- a free-standing (111) film of 4 cation layers cut from brookite (Pbca) TiO2, indexed on a 9.2 × 5.4 × 5.1 Å cell, with 4 H2O taken up on each face per 74 Å² cell: r2SCAN+rVV10 (remark: not checked against measurements; sensitive to the arrangement of H) magnitude of the vacuum-level step across the film 0.00 eV, ionization potential change ΔI compared with the bare slab (bulk valence band top to vacuum level, both faces averaged) -0.88 eV